Calculated properties

crystal  case  method  remark  transition-state energy relative to the separately adsorbed reactants [eV]
Langmuir–Hinshelwood step N2H4* + O* → NH2NH* + OH* on the (0001) surface of Ru precovered with 5.9 O per nm²  in-plane cell area 1.02 nm²  r2SCAN+rVV10//rev-vdW-DF2  the same calculation in rev-vdW-DF2 missed its lab check on clean surfaces' barriers; a lower minimum lies just before the saddle  0.30
the reaction MoCl4* + Al* → MoCl3* + AlCl* on Mo(110)  -  optB88-vdW//rev-vdW-DF2  the same calculation in rev-vdW-DF2 missed its lab check; the saddle is only one stage's, and another may be higher; DFT didn't follow the whole path  0.55
reaction RhCp(CO)2* + O* → RhCp(CO)* + CO2* on Rh(111) precovered with 5.1 O per nm²  in-plane cell area 1.57 nm²  rev-vdW-DF2  this method missed its lab check on clean surfaces' barriers; the barrier may be too high, as the path starts above the reactants' lowest state  1.40
reaction Ir(Cp)* + O* → Ir(cyclo[CCHCHCHCH])* + OH* on Ir(111)  -  RPBE//rev-vdW-DF2  -  2.14